DFT results

Calculations on a Zn atom (bonded to 5 O; 3.44 Å from the defect) at interstitial H (charge +1; as a hydroxyl; nearest metals Zn at 2.5 Å, Zn at 2.5 Å, Zn at 2.6 Å, Zn at 2.6 Å and Zn at 2.6 Å) in a-In-Zn-O (cation ratio In:Zn = 1:3) with r2SCAN meta-GGA (remark: not checked against measurements; a learned potential made the glass; includes a lasting rearrangement of the glass; without the cell's charged background, about 0.2 eV higher per unit of positive charge; with the core hole its sign may differ) yield an initial-state Zn 1s binding energy relative to the average for zinc in the defect-free film of -0.36 eV and an initial-state Zn 1s core-level binding energy shift relative to the same atom in the defect-free structure of 0.10 eV.
With HSE06 on r2SCAN geometries, we obtain for F-43m InAs containing 5.6×10²⁰ cm⁻³ of Ge_In defects (3.12% of In sites) (ordered doping with neutral centers, lattice parameters constrained to undoped r2SCAN+rVV10 values, excluding spin-orbit coupling) (remark: not checked against measurements; the sampled k-points may miss some valleys) an electron Fermi energy (EF − Ec) with the donors replaced by host atoms and their electrons compensated by jellium of 1.378 eV.
With r2SCAN meta-GGA, we obtain for Sc-doped wurtzite AlN with Sc on 41.7% of cation sites ((0001) film, equibiaxial strain -3%, one SQS realization (Al₂₈Sc₂₀N₄₈), single polarization domain) (remark: not checked against measurements) a d33,eff of a clamped film along the film normal of 5.73 pm/V.
Calculations on a short-circuited WN(0001)/ZrO₂(111)/WN(0001) capacitor with a polar Pca2_1 film and N-terminated electrodes (6 cation monolayers, NiAs-structured WN epitaxially strained to the film, atomically sharp interfaces, single domain, P measured from cubic fluorite, layers counted from the interface P points away from) with r2SCAN+rVV10 (remark: not checked against measurements; an electrode reconstructed) yield an avg. cation Bader charge, cation plane no. 1 of 2.67 e, an avg. cation Bader charge, cation plane no. 2 of 2.68 e, an avg. cation Bader charge, cation plane no. 3 of 2.69 e, an avg. cation Bader charge, cation plane no. 4 of 2.68 e, an avg. cation Bader charge, cation plane no. 5 of 2.69 e and an avg. cation Bader charge, cation plane no. 6 of 2.65 e.
Calculations on an O atom (bonded to 2 In and 1 Ga at 1.84 to 2.19 Å) in amorphous phase of In-Ga-Zn-O with 1:3:2 cation stoichiometry (defect-free quenched configuration #1) with r2SCAN meta-GGA (remark: such values missed their lab check; a learned potential made the glass) yield a ¹⁷O NMR quadrupolar coupling parameter C_Q of 3.74 MHz and an asymmetry parameter η of the electric field gradient tensor of 0.54.
Calculations on Ge on Hf's site in HfZrO4 (space group Cmmm) with r2SCAN with HSE06 band edges + a polaron self-interaction correction (remark: the host's gap may be too narrow) yield a (+1/0) thermodynamic transition level above the valence band edge of 0.63 eV and a (+1/0) thermodynamic transition level below the conduction band edge of 4.67 eV.
Calculations on the reaction [C5H14NSi]* + Ti(NMe2)4 → NMe2* + [C5H14NSi]Ti(NMe2)3* (Ti(NMe2)4 = tetrakis(dimethylamido)titanium) at a full inhibitor layer of (dimethylamino)trimethylsilane (bound by SiMe3(NMe2) → SiC5H14N* + ½ H2; 1.9 per nm²) on clean (0001) surface of ruthenium (1.57 nm² surface unit cell, gas-phase pressure of 10 Pa) with transition-state theory on optB88-vdW//r2SCAN+rVV10 (remark: not checked against measurements; from a constrained structure, not a true saddle; with estimated vibrations) yield a log k (base 10, k in s⁻¹) for the surface reaction from the adsorbed state at 250 °C of -12.3.
Calculations on a Ga atom (neighbours O at 1.83, 1.83, 1.97 and 2.23 Å; H at 1.70 Å; nearest metal In at 2.94 Å; 1.7 Å from the defect) at an O vacancy holding one H (charge +1; as H on metal; the missing O was bonded to 2 In and 1 Ga; nearest metals Ga at 1.9 Å, In at 2.1 Å, In at 2.7 Å, In at 3.5 Å and In at 3.6 Å) in amorphous InGaZnO4 with r2SCAN meta-GGA (remark: not checked against measurements; a learned potential made the glass; without the cell's charged background, about 0.2 eV higher per unit of positive charge; with the core hole its sign may differ) yield an initial-state Ga 1s binding energy relative to the average for gallium in the defect-free film of 0.32 eV and an initial-state Ga 1s core-level binding energy shift relative to the same atom in the defect-free structure of 0.49 eV.